Simulation summary

compound; symmetry; case; functional; remark; result
MgPt₆Al; No. 123; neutral Mg on the Pt site (MgPt) (next to 4 Al and 8 Pt), 32-atom simulation cell; r2SCAN meta-GGA; -; "average outward displacement of the defect's nearest neighbors -0.001 Å; max. displacement of host atoms 0.100 Å"
Ag₅InSn; No. 123; neutral Sn vacancy (VSn), 28-atom simulation cell; r2SCAN meta-GGA; -; "average outward displacement of the defect's nearest neighbors -0.138 Å; max. displacement of host atoms 0.145 Å"
BaSrTl₂I₆; No. 146; neutral Sr on the Tl site (SrTl) (site 2 of 2), 30-atom simulation cell; HSE06 hybrid DFT; -; "average outward displacement of the defect's nearest neighbors -0.258 Å; max. displacement of host atoms 0.631 Å"
Mg₃Pd₂Ag₃; No. 189; neutral Mg vacancy (VMg), 24-atom simulation cell; r2SCAN meta-GGA; -; "average outward displacement of the defect's nearest neighbors -0.043 Å; max. displacement of host atoms 0.076 Å"
MgRh₂Zn₃Si₂; No. 156; neutral Si vacancy (VSi) (site 1 of 2), 32-atom simulation cell; r2SCAN meta-GGA; doubtful: the result may have an error that comes from the set-up or the analysis; average outward displacement of the defect's nearest neighbors 0.010 Å
CaRh₂GaGe; No. 107; neutral Rh on the Ge site (RhGe), 25-atom simulation cell; r2SCAN meta-GGA; -; "average outward displacement of the defect's nearest neighbors -0.008 Å; max. displacement of host atoms 0.106 Å"
In₂GaPAs₂; No. 6; neutral P on the As site (PAs) (site 1 of 4), 24-atom simulation cell; r2SCAN meta-GGA; -; "average outward displacement of the defect's nearest neighbors -0.052 Å; max. displacement of host atoms 0.070 Å"
In₃Ga₃PAs₅; No. 6; neutral In on the Ga site (InGa) (site 2 of 3), 24-atom simulation cell; r2SCAN meta-GGA; -; "average outward displacement of the defect's nearest neighbors 0.139 Å; max. displacement of host atoms 0.154 Å"
Ge₂Sb₄SeTe₇; No. 6; neutral Te vacancy (VTe) (site 6 of 7), 28-atom simulation cell; r2SCAN+rVV10; -; "average outward displacement of the defect's nearest neighbors -0.129 Å; max. displacement of host atoms 0.783 Å"
Cd₈Se₇Te; No. 6; neutral Se on the Cd site (SeCd) (site 5 of 6), 32-atom simulation cell; HSE06 hybrid DFT; -; "average outward displacement of the defect's nearest neighbors 0.070 Å; max. displacement of host atoms 0.135 Å"
Sc₅CuS₈; No. 216; neutral Cu on the S site (CuS) (next to 4 Sc), 28-atom simulation cell; r2SCAN meta-GGA; -; "average outward displacement of the defect's nearest neighbors 0.145 Å; max. displacement of host atoms 0.184 Å"
UFe₈Al₄; No. 12; neutral Al on the Fe site (AlFe) (site 2 of 2), 26-atom simulation cell; DFT (PBEsol); doubtful; "average outward displacement of the defect's nearest neighbors 0.033 Å; max. displacement of host atoms 0.450 Å"